Simulation summary

At the r²SCAN+rVV10 level, the band of the rock of CH3 bonded to C (mixed with the bend of OH bonded to two Al; 5 modes per cell) at the reacting site after the step Ru(dmbd)(CO)3 → Ru(dmbd)(CO)2* + CO (dmbd = 2,3-dimethylbutadiene) on hydroxylated α-Al2O3(0001), with 15.3 bridging OH per nm² (1.4 nm² cell) (remark: not checked against measurements; the product may have lower forms) shows an integrated IR absorption intensity per cell, polarised along the surface normal of 26 km/mol.
According to r²SCAN molecular dynamics, one impact of a neutral 25 eV Ar atom on bare MgO(100) (incident along the normal, aimed at a point 0.1 Å from the highest Mg atom, on a line that passes 0.10 Å from Mg at the top and 0.09 Å from O 2.1 Å below the top, slab at 0 K) (remark: one trajectory, not a mean) has a maximum depth d_max of Ar below the topmost host atom (negative above it) of -0.96 Å, a r_min(projectile–Mg) over the trajectory of 1.51 Å and a r_min(projectile–O) over the trajectory of 2.32 Å.
According to r2SCAN, an H atom (neighbours Zn at 1.56 Å (which has 2 O); nearest O at 2.84 and 3.00 Å) at an O vacancy with one H 2.6 Å away (charge -1; as H on metal; the missing O was bonded to 4 Zn; the metals nearest to the vacant site are Zn at 1.5 Å, Zn at 1.6 Å, Zn at 1.8 Å, Zn at 2.1 Å and Zn at 3.5 Å) in a-GaZnO (Ga:Zn = 1:2) (remark: such values missed their lab check, which had only other elements; a learned potential made the glass; metals trap two of the electrons, and in HSE06 such forms are almost never as stable as charge +1) has a ²H C_Q of 0.067 MHz and an EFG asymmetry parameter η of 0.01.
At the HSE06 level, silicon on the carbon site next to vanadium at the silicon position in 4H-silicon carbide (4H polytype, charge 0, spin 1/2, on the quasi-cubic site of C and the quasi-cubic site of Si, about C1 symmetry, nucleus: C with 3 Si at 1.86 to 1.90 Å and 1 V at 1.90 Å, 1.9 Å from the atom with the most spin) shows an isotropic ¹³C hyperfine coupling constant of -18.3 MHz, an axial component b of the carbon-13 hyperfine tensor (A∥ = a + 2b) of -2.03 MHz, a net unpaired spin inside the atomic Voronoi polyhedron of -0.041 electrons, a s-orbital spin population in the atom's PAW sphere of -0.003 electrons and a p-orbital spin population in the atom's PAW sphere of -0.030 electrons.
According to r²SCAN on r²SCAN+rVV10 geometries, the reaction Si-H + NH3 → Si-NH2 + H2 of one molecule with one Si-H bond in a-Si:H supercell of composition H12Si108 (hydrogen atomic fraction 10%) (at one 1.5 Å bond picked as typical, with the attacked Si bonded to H at 1.50, Si at 2.30, Si at 2.32 and Si at 2.32 Å, and the leaving H to 1 Si) (remark: not checked against measurements; a learned potential made the glass; other bonds change too; some cells of the glass have a lower form) has an energy of the pre-reaction complex relative to the gas-phase molecule and the bare glass of -0.24 eV.
At the r²SCAN with a full core hole level, an O atom (neighbours In at 2.03 Å (which has 5 O), In at 2.04 Å (5 O), In at 2.16 Å (6 O); 3.88 Å from the defect) at an O vacancy (charge 0; the missing O was bonded to 1 In and 2 Ga; nearest metals In at 1.4 Å, Ga at 1.8 Å, Ga at 2.3 Å, In at 3.5 Å and In at 3.5 Å) in a-InGaZnO (In:Ga:Zn = 3:1:1) (1 eV broadening, energy scale calibrated to ZnO's measured peak) (remark: not checked against measurements; a learned potential made the glass; it may ionize in a larger cell) shows an O K-edge absorption cross section at the 1st of 3 peaks of 0.85 Mb, an absolute height of the 2nd of 3 peaks in the oxygen K-edge absorption spectrum of 0.68 Mb and a photoabsorption cross-section σ at the 3rd of 3 O K-edge peaks of 0.46 Mb.
At the PBEsol on r²SCAN+rVV10 geometries level, an isolated slab with 6 metal-atom layers built from bulk ferroelectric Pca21 ZrO2 in the (011) orientation (polar axis c, bare) (remark: not checked against measurements; it may have no barrier to the lower form; only metastable) shows a vacuum level offset ΔE_vac (positive polar face minus negative polar face) of -0.95 eV.
At the ωB97M-V/SMD//B3LYP-D4 with no outer waters level, the aqueous species Rh(C5H7O2)(H2O)4²⁺ (octahedral, singlet, ligand bound by 2 carbonyl O; ligand, in any protonation state: acetylacetonate) shows a Wiberg bond order between Rh and the ligand's carbonyl O of 0.48, a Rh–O_w Wiberg bond index (min) of 0.29 and a highest WBI among the Rh–H2O bonds of 0.35.
According to RPBE, B diffusion along the Σ17 (530)[001] symmetric tilt grain boundary in bcc Mo (remark: the same calculation in r2SCAN missed its lab check) has a relative energy of substitutional B, referenced to the most stable B state there of 1.56 eV and a relative energy of interstitial B, referenced to the most stable B state there of 0.00 eV.
At the ωB97M-V/SMD//B3LYP-D4 level, Si(OH)3–GeH3 + H2O (aqueous Si–Ge cleavage assisted by H3PO4, SiGe cluster model) (3 further explicit waters, etchant at 1 mol/L, associative path) (remark: this method missed its lab check; ωB97M-V's barriers for Ge and SiGe are far above those from measured etch rates) shows a ΔG‡ at 25 °C (maximum rise in G from the reactants or any prior minimum) of 89.7 kJ mol⁻¹, a log10 of the Eyring rate constant per bond (s⁻¹) at 25 °C and 1 M etchant of -2.9 and a log10 k_Eyring (second order, per bond, k in L mol⁻¹ s⁻¹, dilute limit, 25 °C) of -2.9.
At the rev-vdW-DF2 level, Ni(CH2CHCH2)2 adsorbed on Al/Ni-terminated NiAl(110) precovered with 10.7 H per nm² (0.94 nm² cell) (remark: the layer rearranges into a higher form than its reference, and a lower one may exist) shows a Bader charge on the adsorbate (net) of -1.28 e, a ΔWF on adsorption of -0.39 eV and a largest harmonic frequency of the adsorbed species of 3137 cm-1.
At the LAK on r²SCAN geometries level, a Zn atom (neighbours O at 1.92, 1.96, 2.06 and 2.09 Å; nearest metal Zn at 2.95 Å; 2.49 Å from the defect) at interstitial H (charge +1; as a hydroxyl; nearest metals Zn at 2.4 Å, Zn at 2.4 Å, Zn at 2.5 Å, In at 2.7 Å and Zn at 2.8 Å) in a-InGaZnO (In:Ga:Zn = 1:1:2) (remark: such values missed their lab check; a learned potential made the glass; includes a lasting rearrangement of the glass) shows a ⁶⁷Zn NMR quadrupolar coupling parameter C_Q of -21.4 MHz and an EFG asymmetry parameter η of 0.70.
According to HSE06, Sc on Hf's site next to interstitial H in HfZrO4 in Pc (polar orthorhombic phase, Hf and Zr in alternate (001) planes, charge -1, spin 1/2, about C1 symmetry, nucleus: Zr with 7 O at 2.04 to 2.29 Å, 3.55 Å from the atom with the most spin) (remark: not checked against measurements; this charge is never the stable one) has a ⁹¹Zr quadrupole coupling constant C_Q of 20.7 MHz and an EFG asymmetry parameter η of 0.71.
According to r2SCAN, dangling bond on a germanium atom with two Ge and one O nearest neighbors, in the vicinity of the GeO2/Ge(001) interface (0.9 Å into the Ge from interface 1, total charge 0, reaction: among the atoms of Ge-Cl + H2O, a step that breaks Ge-Cl and O-H and forms Ge-O, Ge-Cl, Ge-O and O-H) (remark: one path at one site in one model; may include a change elsewhere in the stack; not checked against measurements) has an energy of the initial state with respect to a lone neutral passivated site and a free H2O molecule of -0.34 eV and an energy of the reaction end point, taking the isolated charge-neutral passivated site plus H2O(g) as zero of -0.52 eV.
According to HSE06, a C_i center in ordered In0.25Al0.75As in No. 215 (an ordered alloy) (remark: a charge may not be stable; a lower state may be missing; this method missed its lab check) has a double acceptor level (2−/−) above E_v of 2.01 eV and a double acceptor level (2−/−) below E_c of 0.14 eV.
At the DD-r²SCAN level, an As_Se center in zinc blende ZnSe (in its lowest form at each charge) (remark: not checked against measurements) shows a lowest principal elastic dipole moment at charge 0 (positive sign: defect expands the lattice) of -2.0 eV, an intermediate eigenvalue of the elastic dipole tensor in charge state 0 (positive for lattice expansion) of 2.2 eV and a P_1 in the 0 charge state (elastic dipole principal values ordered P_1 ≥ P_2 ≥ P_3, positive for dilatation of the crystal) of 2.2 eV.
At the r²SCAN on HSE06 geometries level, vanadium at the titanium position in rutile (titanium dioxide) (charge 0, spin 1/2, about C2v symmetry, nucleus: V with 6 O at 1.73 to 2.16 Å, part of the defect and with the most spin) (remark: its structure isn't quite that of the measured centre) shows a net unpaired spin inside the atomic Voronoi polyhedron of 0.946 electrons.
According to LAK on r²SCAN geometries, an O atom (bonded to 1 Ga and 3 Zn; 2.99 Å from the defect) at an O vacancy with one H 3.2 Å away (charge -1; as H on metal; the missing O was bonded to 1 In, 1 Ga and 2 Zn; the metals nearest to the vacant site are Ga at 1.5 Å, In at 1.9 Å, Zn at 2.2 Å, In at 3.0 Å and In at 3.6 Å) in a-InGaZnO (In:Ga:Zn = 2:1:2) (remark: such values missed their lab check; a learned potential made the glass; metals trap two of the electrons, and in HSE06 such forms are almost never as stable as charge +1) has a ¹⁷O C_Q of -3.74 MHz.
At the r2SCAN level, a Ga atom (neighbours O at 1.92, 1.96 and 1.99 Å; H at 1.61 and 1.87 Å; nearest metal Ga at 3.02 Å; 1.61 Å from the defect) at an O vacancy holding two H (charge 0; as two H on metals; the missing O was bonded to 2 Ga and 1 Zn; nearest metals Ga at 1.7 Å, Ga at 1.9 Å, Zn at 2.0 Å, Ga at 3.0 Å and Ga at 3.2 Å) in a-GaZnO (Ga:Zn = 5:1) (remark: not checked against measurements; a learned potential made the glass; with the core hole its sign may differ) shows an initial-state Ga 1s core-level shift (CLS) from the mean Ga binding energy in the defect-free film of 0.41 eV and a Ga 1s binding energy shift without final-state effects, relative to the same atom in the absence of the defect of 0.03 eV.
According to HSE06, Ge on Al's site next to Li on Al's site in wurtzite AlN in P63mc (in its lowest form at each charge) (remark: not checked against measurements) has an acceptor level (−/0) above E_v of 1.35 eV, a ∂(ε(0/-1) − E_VBM)/∂P of -2 meV/GPa and a pressure coefficient of the (0/-1) transition level relative to the conduction band, as depth below the CBM of 45 meV/GPa.
At the r²SCAN ΔSCF on r²SCAN+rVV10 geometries level, a Cl atom (bonded to Nb; Cl-Nb 2.33 Å) of intact adsorbed NbCl5 on hydroxylated monoclinic HfO2 (-111) facet with 2.3 terminal OH and 2.3 μ-OH groups per nm² (coverage 0.76 per nm²) (remark: its lab check passed, but had no case like this; a bond of the surface opens) shows a Cl 2p3/2 BE (vs. E_vac of the adsorbate-free surface, one-point calibration to experiment) of 203.55 eV.
According to r²SCAN+rVV10, a Ta_Bi center in rhombohedral bismuth telluride has a nearest-neighbour distance d_NN of Ta (neighbour: Te), charge +2 of 2.76 Å, a Ta displacement from the ideal lattice site, charge state +2 of 0.14 Å, a nearest-neighbour distance d_NN of Ta (neighbour: Te), charge +1 of 2.81 Å, a Ta displacement from the ideal lattice site, charge state +1 of 0.19 Å, a nearest-neighbour distance d_NN of Ta (neighbour: Te), charge 0 of 2.83 Å and a Ta displacement from the ideal lattice site, charge state 0 of 0.19 Å.
At the RPBE//rev-vdW-DF2 level, CCCHC(CF2)O* → CCCHC(CF)O* + F*, Al/Cu-terminated θ-CuAl2(101) (remark: not checked against measurements) shows an energy change of the surface reaction, each species adsorbed on its own of -1.38 eV.
At the RPBE + defect scattering theory level, the (O_i + Va_Al) complex in niobium trialuminide in No. 139 (vacancy on the 4d Al site, D022 structure) (remark: not checked against measurements; only the initial slope, as a whole at.% may add far less) shows a direction-averaged residual resistivity per atomic percent in the dilute limit of 167 μΩ cm per at.%.
At the r2SCAN level, an O atom (bonded to 3 In and 1 Ga; 3.31 Å from the defect) at interstitial H (charge +1; as a hydroxyl; nearest metals Ga at 2.4 Å, In at 2.6 Å, Ga at 2.9 Å, In at 2.9 Å and In at 3.1 Å) in a-InGaO (In:Ga = 2:1) (remark: such values missed their lab check; a learned potential made the glass; the sign means little, as η is near 1) shows a ¹⁷O C_Q of 2.21 MHz and an EFG asymmetry parameter η of 0.99.
According to LAK on r²SCAN geometries, an O atom (bonded to 1 In and 2 Ga; 3.49 Å from the defect) at an O vacancy (charge +2; the missing O was bonded to 1 In and 3 Ga; nearest metals Ga at 1.8 Å, Ga at 2.3 Å, In at 2.8 Å, Ga at 3.2 Å and Ga at 3.5 Å) in amorphous In-Ga oxide (In:Ga = 1:2) (remark: such values missed their lab check; a learned potential made the glass) has a ¹⁷O C_Q of 3.97 MHz.
At the r2SCAN level, Mg on the Al site at the Σ5 (310)[001] symmetric tilt grain boundary of L1_2 Al3Sc (0.95 solute atoms per nm²) shows a minimum Mg-Al internuclear distance of 2.77 Å, a minimum Mg-Sc internuclear distance of 3.00 Å and an expansion normal to the boundary relative to the clean boundary of 0.02 Å.
At the r²SCAN on r²SCAN+rVV10 geometries level, a Ru atom (bonded to 3 O of the surface) of the adsorbed product of the step O-H* + O-Ru(EtCp)* → (O)2Ru* + EtCpH (earlier: Ru(EtCp)(dmpd) binds at O-H and loses dmpd as Hdmpd; dmpd = 2,4-dimethylpentadienyl) on amorphous SiO2 with 4.1 OH per nm² (coverage 0.69 per nm²) (remark: one small patch, and a learned potential made the glass; the surface is metastable, as it has a lower form; the product may have lower forms) shows a Bader atomic charge q(Ru) in the electronic ground state of 1.13 e and a ground-state spin moment localized on Ru of 3.24 Bohr magnetons.
According to HSE06, the (C_B + C_N) complex in boron nitride in No. 216 (charge +1, spin 1/2, about Cs symmetry, nucleus: N with 1 C at 1.52 Å and 3 B at 1.58 to 1.60 Å, 2.43 Å from the atom with the most spin) has a p-orbital spin population in the atom's PAW sphere of 0.024 electrons.
According to PBEsol on rescaled r²SCAN geometries, a freestanding 1.6-nm-thick (110)-oriented thin film of ditantalum silicide in No. 140 (15 atomic layers, both faces Ta-terminated and cut 0.75 Å above the next Si layer, 300 K, current along [1-1-1]) (remark: not checked against measurements) has a ballistic Landauer conductance per unit width at μ − E_F = -0.2 eV of 10.9 G₀/nm, a ballistic Landauer conductance per unit width at μ − E_F = -0.1 eV of 11.5 G₀/nm, a ballistic Landauer conductance per unit width at μ − E_F = +0.1 eV of 9.33 G₀/nm and a ballistic Landauer conductance per unit width at μ − E_F = +0.2 eV of 8.15 G₀/nm.
According to optB88-vdW on rev-vdW-DF2 geometries, an ordered monolayer of the sulfonic acid C8H18O3S (R-SO3H → RSO3* + H*, R = octyl, H* on a surface anion) on pristine RuO2(110) (5.1 molecules per nm², 2 per cell) (remark: not checked against measurements; r2SCAN+rVV10's magnetism here may be an artefact; noisy by about 0.05 eV) has a work function of the surface without the monolayer of 5.75 eV.
According to ωB97M-V//ωB97X-D3(BJ), the gas-phase ion-pair formation e⁻ + Ru(NMe2)2 → Ru(NMe2)⁻ + NMe2⁺ (rearranged) + e⁻ (remark: not checked against measurements; spin-contaminated) has a reaction threshold energy from thermochemistry at 0 K of 7.86 eV.